DFT results

* gas-phase protolysis Ir(acac)(CO)2 + H2O2 → Ir(OOH)(CO)2 + Hacac, Hacac: acetylacetone (enol), acac: acetylacetonate: ωB97M-V//ωB97X-D3(BJ) Eckart tunneling factor at the highest transition state (100 °C) 1, Eckart tunneling factor at the highest transition state (200 °C) 1, Eckart tunneling factor at the highest transition state (300 °C) 1, Eckart tunneling factor at the highest transition state (400 °C) 1
* gaseous RuCl4⁻, quartet, anion of: ruthenium tetrachloride: ωB97X-D3(BJ) Hirshfeld charge on the Ru atom 0.37 e, Hirshfeld charge on each Cl atom -0.34 e, Hirshfeld spin population on the Ru atom 2.45, Hirshfeld spin population on each Cl atom 0.14
* amorphous In-Ga-Zn oxide (In:Ga:Zn = 1:3:2), O atom (bonded to 1 In, 1 Ga and 1 Zn; 3.40 Å from the defect) at an O vacancy holding one H (charge +1; as H on metal; the missing O was bonded to 2 In, 1 Ga and 1 Zn; nearest metals Ga at 1.7 Å, In at 2.1 Å, In at 2.6 Å, Zn at 2.6 Å and Ga at 3.7 Å): DFT (r2SCAN) (remark: not checked against measurements; a learned potential made the glass; without the cell's charged background, about 0.2 eV higher per unit of positive charge; with the core hole its sign may differ) initial-state O 1s binding-energy shift (relative to its element's mean in the defect-free film) -0.07 eV, initial-state O 1s binding-energy shift (relative to the same atom without the defect) 0.09 eV
* 5-layer stack of BN in Ab Bc Ab Bc Ca stacking, sites lettered from the bottom, anions in capitals: rev-vdW-DF2 (remark: not checked against measurements) mean electrostatic potential at layer 2's atoms minus layer 1's (from the bottom) 157.0 mV, mean electrostatic potential at layer 3's atoms minus layer 2's (from the bottom) -128.9 mV, mean electrostatic potential at layer 4's atoms minus layer 3's (from the bottom) 134.9 mV, mean electrostatic potential at layer 5's atoms minus layer 4's (from the bottom) 108.1 mV
* gas-phase ligand-exchange pathway from Rh(CH2CHCH2)3 + SiH3N(CH3)2 to Rh(CH2CHCH2)2(N(CH3)2) + SiH3CH2CHCH2: PW6B95-D3(BJ)//ωB97X-D3(BJ) (remark: not checked against measurements) transition-state enthalpy at 298 K (relative to the separated reactants, singlet path, step 1 of 2) 109.3 kJ/mol
* isolated neutral Ti–Ti atom pair, lowest electronic state found, relative to the separate atoms: scalar-relativistic ωB97M-V (remark: not checked against measurements) interaction energy (0.2 Å apart) 9223.9 eV, interaction energy (0.25 Å apart) 5771.1 eV, interaction energy (0.3 Å apart) 3765.2 eV, interaction energy (0.35 Å apart) 2531.2 eV, interaction energy (0.4 Å apart) 1759.1 eV, interaction energy (0.45 Å apart) 1267.1 eV
* germanium (100) surface, initially bare with p(2×2) buckled dimers, with 12.5 × 10¹⁴ Cl atoms/cm² adsorbed, reaction HCl(g) → Cl(surface) + 1/2 H2(g), 1.28 nm² cell: HSE06//r2SCAN+rVV10 (remark: r2SCAN+rVV10 missed its lab check on metals; a rebuilt layer, which a real surface needn't reach) mean reaction energy (from zero up to this coverage) -0.60 eV
* a free-standing (100) film of 6 cation layers cut from polar orthorhombic (Pca21) Hf0.5Zr0.5O2, polar axis c, Hf and Zr in alternate planes, with 1 × (3 O replaced by 2 N) on each face per 26 Å² cell: HSE06 on r2SCAN+rVV10 geometries (remark: this method missed its lab check; the k-mesh can miss a band edge) ionisation energy (from the bulk band edge, polarization's positive face) 8.65 eV, ionisation energy (from the bulk band edge, polarization's negative face) 8.92 eV
* gaseous bromine (Br2), Br atom (bonded to Br; one of 2 alike), isolated molecule: r2SCAN on r2SCAN+rVV10 geometries Bader charge of Br (ground state) 0.00 e, Bader charge of Br (with the core hole, counting its charge) 0.53 e
* the gas-phase dissociation GeCl2(NCMe) → GeCl(NCMe) + Cl, NCMe: acetonitrile: PBE0-D3(BJ)//ωB97X-D3(BJ) (remark: not checked against measurements) bond dissociation energy at 0 K 3.96 eV
* W(110) (clean surface), reaction MoF6 → MoF5* + F* at a full inhibitor layer of pyridine (bound by pyridine → C5H4N* + ½ H2; 4.7 per nm²), 1.48 nm² cell, gas at 10 Pa: transition-state theory on optB88-vdW//r2SCAN+rVV10 (remark: not checked against measurements; each molecule is taken to wait as the bound ion; from a constrained structure, not a true saddle; other bonds change too; the adsorbed precursor is ionized, so this holds only at about one per cell; the inhibitors move aside, over an unknown barrier; the top may be a constrained point on the way into the layer; with estimated vibrations) Arrhenius activation energy of the reaction from the adsorbed state (400 °C) 1.52 eV, log10 of the rate constant of the reaction from the adsorbed state in s⁻¹ (400 °C) 0.8, log10 of the forward rate per site in s⁻¹, ignoring the reverse reaction (400 °C) 0.8
* amorphous InGaZnO4 of low density (4.75 g/cm³), Zn atom (bonded to 4 O; 3.72 Å from the defect) at an O vacancy holding two H (charge 0; as two H on metals; the missing O was bonded to 2 In and 1 Zn; nearest metals In at 2.1 Å, In at 2.5 Å, Zn at 2.5 Å, Zn at 2.6 Å and Zn at 3.7 Å): LAK on r2SCAN geometries (remark: such values missed their lab check; a learned potential made the glass) quadrupole coupling C_Q of ⁶⁷Zn -16.5 MHz
* non-crystalline Al2O3 with 7.2 OH nm⁻², on which O-H* + MoOCl4 → O-MoOCl3* + HCl has taken place, H2 adsorbed, 1.11 nm² cell: r2SCAN+rVV10 (remark: not checked against measurements; one patch of a glass that a learned potential made; the slab has a lower form) molecular adsorption energy (negative if bound) -0.13 eV
* Si46N32C26H28 model of a-SiCN:H at 21 at% H, reaction Si-H + H2O → Si-OH + H2 of one molecule with one Si-H bond, at one 1.49 Å bond picked for a low transition state, with the attacked Si bonded to 1 H, 1 N and 2 C, and the leaving H to 1 Si: r2SCAN on r2SCAN+rVV10 geometries (remark: not checked against measurements; the glass is a bond-switching model; this glass's gap and easiest reactions may be those of defects) energy of the molecule beside the bond before it reacts (relative to the free gas and the empty glass) -0.64 eV
* nickel-doped Hf0.5Zr0.5O2 in the polar Pca2_1 phase, Ni on 6.25% of cation sites with compensating V_O on 3.12% of O sites, stress-free, one quasi-random Hf15Zr15Ni2O62 cell, uniform polarization reversal with the polar and spacer layers swapping roles: r2SCAN+rVV10 mean travel of the anions relative to the cations 0.490 Å, effective charge of an anion over its travel -1.97 e
* porous low-k organosilicate glass (SiCOH) with two methyl groups per three Si atoms (simulated as Si27C18O45H54), reaction Si-CH3 + HCl → Si-Cl + CH4 of one molecule with one Si-CH3 bond, at one 1.84 Å bond picked for a low transition state, with the attacked Si bonded to O at 1.62, O at 1.62, O at 1.63 and C at 1.84 Å, and the leaving C to 3 H and 1 Si at angles of 111°, 111° and 112° to the bond: r2SCAN+rVV10 (remark: not checked against measurements; the glass is a bond-switching model) energy of the molecule beside the bond before it reacts (relative to the free gas and the empty glass) -0.39 eV
* hydrogenated amorphous silicon nitride (SiN:H) with 20% H (modelled as Si44N62H26), reaction Si-H + H2 → Si-H + H2 of one molecule with one Si-H bond, at one 1.47 Å bond picked as typical, with the attacked Si bonded to 1 H and 3 N, and the leaving H to 1 Si: transition-state theory on r2SCAN+rVV10 (remark: not checked against measurements; the glass is a bond-switching model; other bonds change too; no tunnelling or back reaction) log10 of the prefactor in s⁻¹ (including the zero-point term, 25 °C) 11.6, log10 of the rate constant in s⁻¹ (once the molecule is beside the bond, 400 °C) -8.5, log10 of the rate per bond in s⁻¹ (in equilibrium with the gas at 1 bar, 400 °C) -13.7, log10 of the prefactor in s⁻¹ (including the zero-point term, 400 °C) 11.4, log10 of the rate constant in s⁻¹ (once the molecule is beside the bond, 900 °C) -0.2, log10 of the rate per bond in s⁻¹ (in equilibrium with the gas at 1 bar, 900 °C) -5.1
* Si0.5Ge0.5(100)-(2×1), with one Cl on each dimer atom, etch step (*Si)SiCl3 + Cl(g) → *Si• + SiCl4(g) (Cl• breaking the last Si-Si back bond; once the site has reacted with 2 Cl2), 1.22 nm² cell: transition-state theory on HSE06-D3(BJ)//r2SCAN+rVV10 (remark: this method missed its lab check on barriers; includes the strain of a crowded layer; one random arrangement of the alloy; semilocal DFT tends to lower or remove radicals' barriers; without the halogen atom's spin-orbit coupling) log10 of the rate of crossing the barrier in s⁻¹ (from the gas at 1 Torr, per free site, 25 °C) -1.1, log10 of the rate of crossing the barrier in s⁻¹ (from the gas at 1 Torr, per free site, 250 °C) 1.2, log10 of the rate of crossing the barrier in s⁻¹ (from the gas at 1 Torr, per free site, 600 °C) 2.4
* the reaction H2O* + Cl* → HCl* + OH* on Si-terminated tetragonal WSi2(112): optB88-vdW//rev-vdW-DF2 (remark: not checked against measurements) reaction energy (each species adsorbed separately) 0.27 eV
* monoclinic gallium(III) oxide, N–Ga complex (N_O–Ga_i), charge 0, on the O site with 3 Ga at 1.84 to 1.94 Å, atom: N with 4 Ga at 1.88 to 1.98 Å, part of the defect: r2SCAN ΔSCF (remark: such values missed their lab check) core-level N 1s binding-energy shift (relative to N on O's site at charge -1) 1.17 eV, initial-state part of the N 1s shift (relative to N on O's site at charge -1) 1.15 eV, final-state (screening) part of the N 1s shift (relative to N on O's site at charge -1) 0.02 eV
* aqueous conversion of [Cu(C2H5O7P2)(OH)(H2O)2]²⁻ (square pyramidal, doublet, ligand bound by 2 phosphoryl O, protonated at alcohol O and phosphoryl O) to [Cu(C2H5O7P2)(OH)(H2O)]²⁻ (seesaw, doublet, ligand bound by 2 phosphoryl O, protonated at alcohol O and phosphoryl O), balanced by liquid water; ligand, in any protonation state: 1-hydroxyethane-1,1-diphosphonate: LC-ωPBE-D3(BJ)/SMD//B3LYP-D4 with no outer waters (remark: not checked against measurements) standard Gibbs energy change at 25 °C 1.7 kJ/mol
* a-In–Ga–Zn–O with cation ratio In:Ga:Zn = 2:1:1, Zn atom (bonded to 4 O at 1.87 to 2.12 Å), defect-free, quenched sample 7: HSE06 on r2SCAN geometries (remark: such values missed their lab check; a learned potential made the glass) quadrupole coupling C_Q of ⁶⁷Zn -34.1 MHz
* SiHOH adsorbed on Mo/Si-terminated tetragonal MoSi2(110): rev-vdW-DF2 (remark: this method missed its lab check) formation energy (against H2O(g), SiH4(g) and H2(g)) -1.76 eV
* perovskite CaTiO3 with 2 La for Ca and 2 Sc for Ti in 8 formula units, one quasi-random cell, stress-free, space group P1, pseudocubic axes a ≤ b ≤ c: r2SCAN+rVV10 (remark: not checked against measurements) lattice constant a 3.870 Å, lattice constant b 3.873 Å, lattice constant c 3.889 Å, volume per formula unit 58.28 Å³
* OH-terminated m-HfO2(001) (7.6 bridging OH nm⁻²), N atom (in C6H16HfN2; bonded to 2 C and Hf) of the adsorbed product of the step O-H* + O-Hf(NEtMe)3* → (O)2Hf(NEtMe)2* + HNEtMe (earlier: Hf(NEtMe)4 binds at O-H and loses NEtMe as HNEtMe), coverage 0.95 per nm²: HSE06 ΔSCF on r2SCAN+rVV10 geometries (remark: its lab check passed, but had no case like this; the product may have lower forms) core-level N 1s binding energy (from the vacuum level of the adsorbate-free surface, calibrated to one measured line) 402.75 eV
* gas-phase reaction SnCl3(OSiH3) → SnCl3 + OSiH3: a collision-limit estimate on ωB97M(2)//PBE0-D3(BJ) (remark: not checked against measurements) log10 of an upper bound on the high-pressure rate constant in s⁻¹ (200 °C) -23.8, log10 of an upper bound on the high-pressure rate constant in s⁻¹ (300 °C) -16.4, log10 of an upper bound on the high-pressure rate constant in s⁻¹ (400 °C) -11.2
* a-In-Ga-O (cation ratio In:Ga = 1:5), O atom (neighbours Ga at 1.82 Å (which has 4 O), Ga at 1.87 Å (4 O), Ga at 1.91 Å (3 O); 2.91 Å from the defect) at an O vacancy (charge +1; the missing O was bonded to 4 Ga; nearest metals Ga at 1.9 Å, Ga at 2.1 Å, Ga at 2.4 Å, Ga at 2.4 Å and Ga at 3.2 Å): LAK on r2SCAN geometries (remark: a learned potential made the glass; this form is never the stable one in HSE06) net s spin on the atom (in its PAW sphere) 0.009 electrons, net p spin on the atom (in its PAW sphere) 0.047 electrons
* TiO2 (anatase, 8 f.u. cell, 1 Si in place of Ti), (101) film at +2% biaxial strain, space group Cm, the ideal anatase cell's axes, single domain at 0 K and fixed strain: DFT-PBEsol (remark: the same calculation in r2SCAN+rVV10 missed its lab check) mean static permittivity 47.4, static permittivity normal to the film 37.1, static permittivity along a 40.3, static permittivity along b 75.9, static permittivity along c 26.1
* amorphous In-Ga-Zn oxide (In:Ga:Zn = 1:2:1), O atom (bonded to 1 In, 2 Ga and 1 Zn; 2.53 Å from the defect) at interstitial H (charge +1; as a hydroxyl; nearest metals Ga at 2.4 Å, Ga at 2.4 Å, Zn at 2.4 Å, Ga at 2.7 Å and Zn at 2.8 Å): DFT (r2SCAN) (remark: such values missed their lab check; a learned potential made the glass; the sign means little, as η is near 1) quadrupole coupling C_Q of ¹⁷O -2.74 MHz, field-gradient asymmetry η 0.97
* reaction AlH(acac)* → Al(acac)* + H* on Al/Rh-terminated RhAl(110), acac: acetylacetonate: rev-vdW-DF2 (remark: this method puts whole depositions too far uphill) reaction energy (each species adsorbed separately) -0.04 eV
* CHCHCHCHC* dissociation to CCHCHCHC* + H* at the (10-11) surface of ruthenium: RPBE//rev-vdW-DF2 activation barrier from the adsorbed reactant 0.35 eV
* indium(III) phosphide (InP) (F-43m, cubic), (110) antiphase domain boundary with a lateral shift, after sliding sideways from the ideal structure: PBEsol on r2SCAN geometries (remark: not checked against measurements) fault energy 553 mJ/m²